Simulation summary

r2SCAN+rVV10 gives In₃Sn in Pm3̄m, No. 221 a ρ of 7.40 g/cc, an atomisation energy per atom of 2.80 eV/atom and a density of states at the Fermi level of 0.46 per eV per atom.

r2SCAN+rVV10 gives KAl₂GeAs in P3m1, No. 156 a ρ of 3.32 g/cc, a decomposition energy ΔE_d (compound minus competing phases) of -21 meV atom⁻¹ and an atomisation energy per atom of 3.54 eV/atom.

r2SCAN meta-GGA predicts that ScMgIr₂ in Fm3̄m, No. 225 has a ρ of 12.03 g/cc, a decomposition energy ΔE_d (compound minus competing phases) of 10 meV atom⁻¹, an atomisation energy per atom of 5.76 eV/atom and a density of states at the Fermi level of 0.40 per eV per atom.

r2SCAN+rVV10 gives Zn₄Sn₂SeS₃Cl₈ in Pm, No. 6 a ρ of 3.65 g/cc, a decomposition energy ΔE_d (compound minus competing phases) of 10 meV atom⁻¹ and an atomisation energy per atom of 3.11 eV/atom.

r2SCAN meta-GGA predicts that ThAu₂Sn in P6₃/mmc, No. 194 has a ρ of 13.22 g/cc, a decomposition energy ΔE_d (compound minus competing phases) of -33 meV atom⁻¹, an atomisation energy per atom of 4.73 eV/atom and a density of states at the Fermi level of 0.24 per eV per atom.

r2SCAN+rVV10 predicts that LiSiBS₄ in I4̄, No. 82 has a ρ of 2.28 g/cc, a decomposition energy ΔE_d (compound minus competing phases) of 10 meV atom⁻¹ and an atomisation energy per atom of 4.43 eV/atom.

r2SCAN+rVV10 gives Dy₄Mg₂ZrGeO₁₂ in P1̄, No. 2 a ρ of 7.64 g/cc and a decomposition energy ΔE_d (compound minus competing phases) of 22 meV atom⁻¹.

r2SCAN+rVV10 predicts that V₆SiAs in F4₁32, No. 210 has a ρ of 6.61 g/cc, a decomposition energy ΔE_d (compound minus competing phases) of -4 meV atom⁻¹, an atomisation energy per atom of 5.21 eV/atom and a density of states at the Fermi level of 1.11 per eV per atom.